DFT results

- cubic magnesium oxide (MgO) in Fm-3m, No. 225, Cu_Mg center, charge 0, spin 1/2, about D4h symmetry, nucleus: Mg with 6 O at 2.09 to 2.17 Å, 4.2 Å from the atom with the most spin, mean of 2 alike: r2SCAN on HSE06 geometries (remark: the isotropic part lacks core polarization) isotropic part of the ²⁵Mg hyperfine tensor -1.55 MHz, axial component b of the ²⁵Mg hyperfine tensor (A∥ = A_iso + 2b) -0.31 MHz